{"formula": "orthorhombic TaSi2C3", "sg": "Imm2", "case": "+2% equibiaxial strain in (001)", "xc": "rev-vdW-DF2", "a-axis lattice constant [Å]": 2.842, "lattice constant b [Å]": 3.150, "c lattice constant [Å]": 15.94, "ρ_calc [g/cm³]": 6.360, "mean NN distance [Å]": 1.838, "min. C–1NN distance [Å]": 1.663}